Calculations on the (100) surface of Al3PAs2 [I-4m2] (5.9 Å film) with RPBE yield an ionization energy of 5.2 eV.
Calculations on monoclinic cesium tin lead iodide (Cs4Sn3PbI12) [Pm] with PET-OMat-S (machine-learned potential) yield a VRH shear modulus G of 4.56 GPa, a Hill Young's modulus E_H of 11.79 GPa, a highest Γ-point phonon frequency of the simulation cell of 128.2 1/cm, a mixing energy relative to CsPbI3 and CsSnI3 in the Pnma structure of 0.097 meV/atom, a ν (Hill average) of 0.292 and a polycrystalline longitudinal sound velocity of 1.846 km s⁻¹.
Calculations on the (001) surface of Ti3CN2 [Immm] (18.0 Å film) with WC yield a work function Φ of 2.7 eV.
Calculations on the (001) surface of orthorhombic NaO4Cl [Cmcm] (14.2 Å film) with PW91 yield an ionization energy of 7.4 eV.
With PBE+SOC, we obtain for a sheet of 2H-WTe2 [P63/mmc] (2 layers) a harmonic average of the effective mass of holes over crystal directions of 0.313 m_0.
Calculations on Sr4Se3S [Pm-3m] with LDA yield a polycrystalline longitudinal sound velocity of 4.566 km s⁻¹, a transverse sound velocity v_t of the polycrystalline aggregate of 2.671 km s⁻¹ and a Debye temperature from elastic constants of 290.0 K.
Calculations on a Ni substitutional on Zn in trigonal Zn-Al compound ZnAl2 [P-3m1] (-3% (0001) biaxial strain ({111} of the parent cubic lattice), 1 out of 9 replaced) with GGA-PBE yield a lattice parameter a of 2.741 Å, a c of 7.053 Å, an average nearest-neighbor distance at the 12-coordinate dopant site of 2.722 Å and a change in average atomic volume of -1.647 %.
Calculations on a Ga substitutional on Si in monoclinic CGeSi [C2/m] (25% Ga-doped) with GFN1-xTB (tight binding) yield a mean density of states in a window of roughly ±0.4 eV centred on E_F of 0.129 states/eV per atom.
With GGA-PBE, we obtain for B2 MgAu [Pm-3m] a mean density of states in a window of roughly ±0.4 eV centred on E_F of 0.289 states/eV per atom.
With PBE0, we obtain for cubic ordered CdSe0.25S0.75 [P-43m] (remark: doubtful: it includes the strain energy of another functional's geometry) a mixing energy relative to CdSe and CdS in the F-43m structure of 4.544 meV/atom.
With LDA, we obtain for the (10-10) surface of 6H-ZnS [P63mc] (10.9 Å film) an electron affinity of 4.1 eV. As measured, ZnS (phase not stated) has an electron affinity of 3.8 eV.
With PET-OMat-S+D3(BJ) (machine-learned potential), we obtain for a 2D form of rhombohedral ClINi [R3m] (thickness 1 layer) a cleaving energy of 0.3 J/m2.
With PBE+D3(BJ), we obtain for a neutral vacancy on the Se sublattice (site 2 of 4) in trigonal ordered Hf0.75Zr0.25Se2 [P-3m1] (36-atom simulation cell) (remark: doubtful) a net spin magnetic moment per cell of 0.169 Bohr magnetons and a maximum local spin moment of 0.032 Bohr magnetons.
With MACE-MPA-0 (machine-learned potential), we obtain for ZnSiN2 [R3m] a bulk modulus K of 163 GPa.
Calculations on the (110) surface of HfTiSi4 [F222] (6.4 Å film) with PET-OMat-S (machine-learned potential) yield a specific surface energy of 2.0 J/m2.
With CHGNet 0.3.0 (machine-learned potential), we obtain for the orthorhombic ordered Hf0.5Zr0.5O2 (010) surface [Pmmn] (slab thickness = 7.1 Å) a specific surface energy of 0.7 J/m2.
Calculations on the (100) surface of La2Ni2In [P4/mbm] (3.8 Å film) with r²SCAN yield a specific surface energy of 1.0 J/m2.
With GGA-PBEsol, we obtain for the cubic Sc-Ag-Cd-Al compound ScAgCdAl (110) surface [F-43m] (slab thickness = 9.4 Å) a mean NN distance of 2.834 Å, a film thickness (nucleus to nucleus) of 7.690 Å and a min. internuclear distance of 2.808 Å.
With PET-OMAD-S (machine-learned potential), we obtain for the delta-AuSn (10-10) surface [P63/mmc] (slab thickness = 11.5 Å) a specific surface energy of 0.7 J/m2.
Calculations on the (11-20) surface of MoSiC2 [P63mc] (6.2 Å film) with r²SCAN yield a work function Φ of 4.8 eV.
With r²SCAN, we obtain for a neutral vacancy on the S sublattice (site 1 of 8) in monoclinic hafnium tin sulfide (HfSn3S8) [Cm] (24-atom simulation cell) (remark: doubtful) a net spin magnetic moment per cell of 0.150 Bohr magnetons and a maximum local spin moment of 0.024 Bohr magnetons.
Calculations on the AuCu3-type Sn3Y (111) surface [Pm-3m] (slab thickness = 10.7 Å) with r²SCAN (remark: doubtful) yield a mean density of states in a window of roughly ±0.2 eV centred on E_F of 0.470 states/eV per atom.
With PET-MAD-S 1.6 (machine-learned potential), we obtain for Ta4SeS [P4mm] a formation energy from the elements of -0.6 eV/atom.
Calculations on a 2D form of rhombohedral CdSSeSn [R3m] (thickness of 2 layers) with HSE06@PBE (remark: doubtful) yield an electron affinity of 4.3 eV.
With r²SCAN, we obtain for the orthorhombic ordered Mg0.25Cd0.25Zn0.5O (010) surface [Amm2] (slab thickness = 3.9 Å) a mean NN distance of 1.941 Å, a film thickness (nucleus to nucleus) of 2.811 Å and a min. internuclear distance of 1.915 Å.
Calculations on orthorhombic Ge2MgO5 [Cmcm] with SevenNet-l3i5 (machine-learned potential) yield a bulk modulus K of 159 GPa.
Calculations on the (010) surface of HfZrTiN3 [Imm2] (6.7 Å film) with GGA-PBE yield a specific surface energy of 1.3 J/m2.
Calculations on a 2D form of rhombohedral CrGeTe3 [R-3] (thickness 1 layer) with HSE06 yield an electron affinity of 4.3 eV.
With r²SCAN, we obtain for neutral antisite Ga on the Sb sublattice (site 5 of 5) in orthorhombic AlAsGa5Sb5 [Pmm2] (24-atom supercell, elemental reference states) (remark: doubtful: it includes the strain energy of another functional's geometry) a formation energy of 1.2 eV.
With HSE06@PBE, we obtain for a Ba substitutional on Sr in orthorhombic H4O3Sr [Pmc21] (1/4 substitution) a theoretical largest gap near E_F of 6.177 eV and a theoretical ε(lowest unoccupied) − ε(highest occupied) of 6.177 eV.
With r²SCAN, we obtain for a 2D form of gallium selenide (GaSe) (in-plane strain ε_xx = ε_yy = +2%) an ionization energy of 6.0 eV.
Calculations on a neutral Al-on-Mo antisite in NbMoAl10 [R-3] (48-atom cell, from the pure elements) with r²SCAN yield a formation energy of 2.5 eV.